r2SCAN+rVV10 gives a near-interface Si-O bond in amorphous SiO₂/β-Ga₂O₃(2̄01) (1.7 Å into the amorphous SiO2 from interface 1, total charge 0, reaction: Si-O + H2 → Si-H + H-O) (remark: one path at one site in one model; the bonds that change differ from those named; an end point may not be fully relaxed; the reactants have a lower arrangement; not checked against measurements) an energy of the initial state relative to the neutral site alone and H2 in the gas of 0.54 eV.